Simulation summary

crystal & space group & theory & result \\
\hline
CeIr2B2C & No. 139 & r²SCAN & heat of formation -0.69 eV/atom \\
Li2HgPd2O4 & No. 12 & PBE & total magnetic moment per atom 0.00 μB per atom \\
Mg2Ta7H11 & No. 12 & r²SCAN & heat of formation -0.13 eV/atom \\
MoTe & No. 176 & r²SCAN+rVV10 & density 6.83 g/cc; decomposition energy (negative if stable) 14 meV atom⁻¹; cohesive energy per atom 4.49 eV/atom; density of states at the Fermi level 0.43 per eV per atom \\